Computed values

Task: estimate the r2SCAN result for HoSeF [Pnma].
Answer: bulk modulus B0 83 GPa